YInAlN3 in Imm2, external pressure of 8 GPa by GLLB-SC => computed VBM–CBM gap 3.04 eV
In4PO4I in C2/m, ε_[100] = +2%, uniaxial by r²SCAN => computed VBM–CBM gap 0.00 eV